DFT results

HSE06 gives MgSc2Cd in P4/mmm (remark: without LO-TO splitting) a maximum zone-center phonon frequency (no LO-TO splitting) of 275 1/cm.
PET-OMat-S (machine-learned potential) predicts that Ag₂Al₃Co in P4/mmm (remark: without LO-TO splitting) has a maximum zone-center phonon frequency (no LO-TO splitting) of 312 1/cm.
EAM (force field) gives Ti2Co2Ag in Immm (remark: doubtful: it relaxed to a cell whose proportions differ from the given one's by over 8%; without LO-TO splitting) a maximum zone-center phonon frequency (no LO-TO splitting) of 334 1/cm.
LDA gives Au₂PtZn₃ in P4/mmm (remark: without LO-TO splitting) a maximum zone-center phonon frequency (no LO-TO splitting) of 209 1/cm.